First-principles data

At the HSE level, Ba1 F7 Nb1(001) surface (P21/m) (top layer F, then F, from the bulk band edges) shows an ionization potential of 10.99 eV. According to HSE, As2 La1 O8 Y1(112) surface (I-4) (top layer O, then O, from the bulk band edges) has an ionization potential of 8.63 eV. According to HSE, the (100) surface of LuTiO3 (Pnma) (ending in 2 O over Lu, from the bulk band edges) has an ionization potential of 3.87 eV. At the r²SCAN level, Co1 H5 Mg2(201) surface (P4/nmm) (top layer 2 H (out of CoH4), then a half layer of Mg, CoH2 (out of CoH4) and Mg2H2, from the bulk band edges) shows an ionization potential of 3.56 eV. At the r2SCAN+U level, the (001) surface of V3O5 (P2/c) (ending in 2 O over 2 V, O, O, 2 V, O, O, 2 V, 2 O, 2 O, 2 O, 2 V and 2 O, from the bulk band edges) shows an ionization potential of 4.75 eV. According to r2SCAN+rVV10, Cl2 Nb1 S2(001) surface (C2/m) (top layer S, then 2 Cl, S and 2 Nb, from the bulk band edges) has an ionization potential of 5.74 eV. According to r2SCAN+U, Ca1 Ni1 O9 P2 V1(100) surface (Pnma) (top layer a half layer of O, then P, Ca, O, O, a half layer of O and V, from the bulk band edges) has an ionization potential of 7.46 eV. At the HSE level, H1 O6 Sr1 Te1 V1(001) surface (P21/c) (top layer H, then O (out of TeO), O, O, Te (out of TeO) and VO, from the bulk band edges) shows an ionization potential of 7.75 eV. According to HSE, Ag2 Ga2 S1 Se3(001) surface (C2) (top layer Se, then Ga, from the bulk band edges) has an ionization potential of 6.21 eV. According to r²SCAN, Cu1 O8 Sc1 W2(1-11) surface (P-1) (top layer O, then O and O, from the bulk band edges) has an ionization potential of 5.87 eV. At the r2SCAN+rVV10 level, 3R-MoSe2(0001) surface (R3m) (top layer Se, then Mo, from the bulk band edges) shows an ionization potential of 5.12 eV. At the r²SCAN level, Cu2 Mn1 S4 Si1(120) surface (Pmn21) (top layer CuS, then MnS and S, from the bulk band edges) shows an ionization potential of 5.18 eV. At the r²SCAN level, the (213) surface of TbPS4 (I41/acd) (ending in S (out of PS) over 2 S (out of Tb2S2), S, 2 S, 2 Tb (out of Tb2S2), P (out of PS) and P3S3, from the bulk band edges) (remark: 4f levels left out) shows an ionization potential of 6.73 eV. According to HSE, Ni1 O10 Te2 V2(001) surface (P-1) (top layer O, then O and V, from the bulk band edges) has an ionization potential of 7.04 eV. At the r²SCAN level, Ca6 Fe1 N5(11-22) surface (P63/mcm) (top layer N (out of Ca2N), then N, a half layer of Fe, Ca, 2 Ca, 2 Ca (out of Ca2N) and N, from the bulk band edges) shows an ionization potential of 2.74 eV. According to r2SCAN+U, Ba1 F7 Mg1 Mn1(010) surface (P21/c) (top layer 2 F, then BaF, from the bulk band edges) has an ionization potential of 6.20 eV.